Simulation summary

Within r2SCAN ΔSCF on r2SCAN+rVV10 geometries, a Mo atom (bonded to 2 O and 2 Cl, and to 2 O of the surface) of intact adsorbed MoO2Cl2 on OH/H-terminated AlN(10$\bar{1}$0) (one OH on each top-layer Al, one H on each top-layer N) (coverage 1.08 per nm²) (remark: not checked against measurements; the surface is metastable, as it has a lower form; less sure, as electrons probably drifted into a level that the hole pulls down; less sure for a transition metal in a compound) is found to have a Mo 3d5/2 core-level shift relative to Mo bonded to 2 O and 2 Cl in gas-phase MoO$_{2}$Cl$_{2}$ of -2.25 eV and a core-hole screening contribution to the Mo 3d5/2 BE shift (referenced to Mo with 2 O and 2 Cl bonded neighbors in MoO$_{2}$Cl$_{2}$ vapor) of -1.21 eV.

A Mo atom (in ClMoO2; bonded to 2 O and Cl, and to As of the surface) of the adsorbed product of the step MoO2Cl2 → MoO2Cl* + Cl* on bare (110) face of InAs (coverage 0.64 per nm²) was studied in r2SCAN ΔSCF on r2SCAN+rVV10 geometries (remark: not checked against measurements; the product may have lower forms; less sure, as electrons probably drifted into a level that the hole pulls down; less sure for a transition metal in a compound), where its Mo 3d5/2 core-level shift relative to Mo bonded to 2 O and 2 Cl in gas-phase MoO$_{2}$Cl$_{2}$ equals -3.99 eV and its core-hole screening contribution to the Mo 3d5/2 BE shift (referenced to Mo with 2 O and 2 Cl bonded neighbors in MoO$_{2}$Cl$_{2}$ vapor) equals -3.46 eV.